r2SCAN+rVV10 run on monoclinic HfO₂(-111) hydroxylated to 2.3 terminal OH/nm² and 2.3 bridging OH/nm², reaction O-H* + TiF4 → O-TiF3* + HF (first ligand exchange), A_cell = 1.31 nm² finished: length of the new titanium–oxygen bond in the reaction product = 1.73 angstrom
r2SCAN+rVV10 run on free-standing 1T-HfS₂ ML with NO in place of one S atom (remark: a lower bound, as the guest's own compounds aren't counted; not checked against measurements) finished: E_f(q=0) under Hf-rich conditions with N and O from N₂ and O₂ gas, respectively = -3.48 eV, E_f(q=0) under S-rich conditions with N and O from N₂ and O₂ gas, respectively = -0.87 eV
DFT-r2SCAN run on tetragonal ordered In₀.₅Al₀.₅P [No. 115], substitutional rhenium on the indium site (ReIn) (remark: the spin is unsure) finished: N_unpaired (q = +2) = 2, N_unpaired (q = +1) = 1, N_unpaired (q = 0) = 0.0, N_unpaired (q = -1) = 1, Re local moment for q = +2 (PAW sphere) = 1.33 Bohr magnetons, Re local moment for q = +1 (PAW sphere) = 0.66 Bohr magnetons
DFT-r2SCAN run on alpha-TeO₂ [No. 92], substitutional selenium on the oxygen site (SeO) finished: nearest-neighbor Se-O distance (charge state +4) = 1.74 angstrom, distance of the Se atom from the lattice site, charge +4 = 1.08 angstrom, nearest-neighbor Se-O distance (charge state +2) = 1.84 angstrom, distance of the Se atom from the lattice site, charge +2 = 0.78 angstrom, nearest-neighbor Se-Te distance (charge state 0) = 2.46 angstrom, distance of the Se atom from the lattice site, charge 0 = 0.46 angstrom